Calculated properties

Within ωB97X-D3(BJ), the reactant complex of the gas-phase ligand exchange WH2Cp2 + Al(N(CH3)2)3 → WH(N(CH3)2)Cp2 + AlH(N(CH3)2)2 (multiplicity = 1) is found to have a Al-H distance (bond that the reaction forms) of 1.90 Å and a Al-H Mayer bond order (bond that the reaction forms) of 0.20.